Simulation summary

- monoclinic gallia (C2/m), β-gallia-type structure, axes b < c < a, β = 104°, in tension along [001], other stresses relaxed: r²SCAN (remark: not checked against measurements; the functionals may not fail in the same way) engineering tensile strain at the peak stress 7.8 %